First-principles data

With PET-OMAD-S (machine-learned potential), we obtain for Ba₂SrCu₃O₆ in C2/m (biaxially strained by +2.4% in the (100) plane, cell otherwise fixed) an E(ε) − E(0) of 13.77 meV atom⁻¹ and an average of the two in-plane principal stresses (tension taken as positive) of 6.097 GPa.
Calculations on Mg₂V₂O₇ in P-1 (+1.6% axial strain along [100] at fixed cross-section) with GGA-PBEsol yield an E(ε) − E(0) of 1.506 meV atom⁻¹ and a uniaxial normal stress (compression negative) of 2.479 GPa.
With EAM (force field), we obtain for Pt₃CuAl₂ in P3m1 (biaxially strained by +3.6% in the (0001) plane, cell otherwise fixed) (remark: doubtful: it relaxed to a cell whose proportions differ from the given one's by over 8%) an E(ε) − E(0) of 42.96 meV atom⁻¹ and an average of the two in-plane principal stresses (tension taken as positive) of 11.11 GPa.
With PET-OMat-S+D3(BJ) (machine-learned potential), we obtain for RbCdSbBr₃Cl₃ in P1 (+1.6% uniaxial deformation along [100]) an E(ε) − E(0) of 0.403 meV atom⁻¹ and a uniaxial normal stress (compression negative) of 0.195 GPa.